First-principles data

Q: What does r2SCAN give for Al substituting for Ga (Al_Ga) in tetragonal SnGaMg5 (P4/mmm) (1-in-8 replacement) (remark: doubtful)?
A: The average DOS within approximately ±0.4 eV of the Fermi level is 0.251 states/eV per atom.

Q: What does PBEsol give for a neutral Sr vacancy in SrIrIn6 (Pmma) (32-atom cell)?
A: The average DOS within approximately ±0.4 eV of the Fermi level is 0.333 states/eV per atom.

Q: What does PBEsol give for Be substituting for Pd (Be_Pd) in C11b PdTi2 (1-in-9 replacement)?
A: The average DOS within approximately ±0.4 eV of the Fermi level is 0.792 states/eV per atom.

Task: estimate the r2SCAN result for a neutral Zn vacancy defect (v_Zn) (site 1 of 3) in tetragonal Zn5AuPd4 (P4/mmm) (40-atom host supercell).
Answer: average DOS within approximately ±0.4 eV of the Fermi level 0.253 states/eV per atom

Q: What does HSE06 give for neutral antisite Si on the Cu sublattice (Si_Cu) in trigonal Cu2CaBaSi2 (P-3m1) (24-atom host supercell)?
A: The average DOS within approximately ±0.4 eV of the Fermi level is 0.313 states/eV per atom.

Q: What does r2SCAN give for tetragonal Ni12PtSb3 (P4/mmm)?
A: The average DOS within approximately ±0.4 eV of the Fermi level is 1.127 states/eV per atom.

Q: What does r2SCAN give for Al substituting for Ga in V6PtGa (Pm-3) (1 in 4)?
A: The average DOS within approximately ±0.4 eV of the Fermi level is 1.115 states/eV per atom.

Task: estimate the BLYP result for monoclinic Al4Au2Sc3 (C2/m).
Answer: average DOS within approximately ±0.4 eV of the Fermi level 0.599 states/eV per atom